Simulation summary

crystal  system  method  remark  binding energy (positive if bound) relative to 3 free H atoms (charge +2 before and after) [eV]  binding energy (positive if bound) relative to 3 free H atoms (charge +1 before and after) [eV]  binding energy (positive if bound) relative to 3 free H atoms (charge 0 before and after) [eV]  binding energy (positive if bound) relative to 3 free H atoms (charge -1 before and after) [eV]  binding energy (positive if bound) relative to 3 free H atoms (Fermi level at the VBM of 4H-SiC) [eV]  binding energy (positive if bound) relative to 3 free H atoms (Fermi level at mid-gap of 4H-SiC) [eV]
a C vacancy with added 3 H near the interface of nitrided SiO2 on the polar faces of 4H-SiC  3.8 Å into the 4H-SiC from interface 1, the Si face, (0001), of 4H-SiC against nitrided SiO2  HSE06 hybrid DFT  one site in one model; not checked against measurements  5.06  7.40  6.94  7.07  6.17  7.40